First-principles data

r2SCAN meta-GGA gives Li₄Al₃Ge₃Nb₅O₂₅ in No. 1 a density of 4.36 g/cm³, an energy above competing phases of 132 meV/atom and a cohesive energy of 5.85 eV/atom.
r2SCAN+U predicts that Cu₂BaGeO₄ in No. 142 has a density of 5.19 g/cm³ and an energy above competing phases of 110 meV/atom.
r2SCAN meta-GGA gives Pt₅Te₄ in No. 14 a density of 12.55 g/cm³, an energy above competing phases of 4 meV/atom, a cohesive energy of 4.50 eV/atom and a states at Fermi level of 0.33 per eV per atom.
r2SCAN+rVV10 predicts that Y₃Ca₂Te₄Cl₂ in No. 164 has a density of 4.91 g/cm³, an energy above competing phases of 41 meV/atom, a cohesive energy of 4.67 eV/atom and a states at Fermi level of 0.40 per eV per atom.
r2SCAN+U predicts that Mn₂HgSr₄O₉ in No. 150 has a density of 6.20 g/cm³ and an energy above competing phases of 31 meV/atom.
rev-vdW-DF2 predicts that W₂Sr₃O₃N₄ in No. 42 has a density of 7.29 g/cm³ and an energy above competing phases of 27 meV/atom.
r2SCAN+rVV10 gives WBaO₃ in No. 221 a density of 9.29 g/cm³, an energy above competing phases of 128 meV/atom, a cohesive energy of 6.49 eV/atom and a states at Fermi level of 0.26 per eV per atom.
r2SCAN+rVV10 predicts that Al₂Cu in No. 64 has a density of 4.28 g/cm³, an energy above competing phases of 31 meV/atom, a cohesive energy of 4.04 eV/atom and a states at Fermi level of 0.20 per eV per atom. In experiments on Al2Cu (I4/mcm), the density is 4.35 g/cm³.
HSEsol predicts that Sn₅AlYCa₂Sr₃O₁₈ in No. 11 has a density of 6.19 g/cm³ and an energy above competing phases of 90 meV/atom.
r2SCAN+rVV10 gives Al₃Sb₄ in No. 160 a density of 4.57 g/cm³, an energy above competing phases of 37 meV/atom and a cohesive energy of 3.37 eV/atom.
r2SCAN+rVV10 gives K₂CsP in No. 164 a density of 2.69 g/cm³, an energy above competing phases of 1 meV/atom and a cohesive energy of 1.90 eV/atom.
r2SCAN meta-GGA predicts that Ta₃TiCu₃O₁₁ in No. 20 has a density of 7.68 g/cm³, an energy above competing phases of 53 meV/atom and a cohesive energy of 6.40 eV/atom.
r2SCAN meta-GGA gives BN in No. 131 a density of 1.72 g/cm³, a cohesive energy of 5.42 eV/atom and a states at Fermi level of 0.173 per eV per atom. Experimentally, BN (cubic, F-43m) has a density of 3.49 g/cm³ (polycrystal, compact pressed at 2440 C, no residual graphitic BN, water immersion). Experimentally, BN (phase not stated) has a cohesive energy of 314.6 kcal/mol.
r2SCAN meta-GGA gives LiSr(CN2)(OCN) in Cmcm a density of 2.47 g/cm³, an energy above competing phases of 78 meV/atom and a cohesive energy of 5.48 eV/atom.
HSE06 hybrid DFT gives VHfLuB₆ in No. 55 a density of 8.98 g/cm³ and an energy above competing phases of -5 meV/atom.
r2SCAN meta-GGA predicts that CuAsS₂ in No. 62 has a density of 4.31 g/cm³, an energy above competing phases of 56 meV/atom and a cohesive energy of 3.39 eV/atom.